non-crystalline In2O3, In atom (bonded to 6 O; to 5 O without the defect; 3.14 Å from the defect) at an O vacancy (charge +2; the missing O was bonded to 4 In; nearest metals In at 1.9 Å, In at 2.3 Å, In at 2.6 Å, In at 2.8 Å and In at 3.0 Å)
functional: LAK on r2SCAN geometries
remark: such values missed their lab check, which had only other elements; a learned potential made the glass
indium-115 quadrupolar coupling C_Q: -209 MHz